Simulation summary

Ti6MoIr5 in Cmmm
functional: DFT-r2SCAN
plasma frequency: 4.32 eV
rms Fermi velocity: 4.11 ×10⁵ m/s
resistivity times mean free path: 11.7 ×10⁻¹⁶ Ω m²
lowest plasma frequency: 3.49 eV
highest plasma frequency: 5.57 eV
resistivity times mean free path along best axis: 7.22 ×10⁻¹⁶ Ω m²